Calculated properties

Within r2SCAN+rVV10, the reaction InMe3 → InMe2* + Me* (dissociative adsorption) on bare Ge(100) surface with buckled (asymmetric) dimers ordered p(2×2) (1.28 nm² simulation cell) is found to have a zero-point correction to the reaction energy (from the separated reactants to the product) of 0.08 eV.
Within r2SCAN+rVV10, the reaction Al-O + H2 → Al-H + H-O of one molecule with one Al-O bond in Al<sub>3</sub>O<sub>3</sub>N glass (attack at Al bearing 2 O and 2 N, one 1.79 Å bond chosen as representative, leaving O attached to 3 Al with its other bonds 119° and 139° from it) (remark: a learned potential made the glass; other bonds change too; the attacked bond doesn't fully break) is found to have a zero-point correction to the reaction energy (from the free gas and the empty glass) of 0.28 eV.
The etch step *AsH2 + *AsH → *As + AsH3(g) (AsH3 forming from AsH2 and a neighbouring AsH; once the site has reacted with 3 HBr) on bare GaAs(110) (1.35 nm² cell) was studied in r2SCAN+rVV10 (remark: the initial surface may have a lower form; the product's form varies between like surfaces), where its zero-point correction to the reaction energy (to the separated products) equals -0.04 eV.
The reaction O-H* + Mn(iPr-amd)2 → O-Mn(iPr-amd)* + HiPr-amd (first ligand exchange; iPr-amd = N,N'-diisopropylacetamidinato) on α-cristobalite SiO<sub>2</sub>(101) with single silanols (one OH per surface Si) at 4.9 per nm² (1.63 nm² simulation cell) was studied in r2SCAN+rVV10 (remark: a second program differs on some of this step's energies), where its zero-point correction to the reaction energy (from the separated reactants to the separated products) equals 0.04 eV.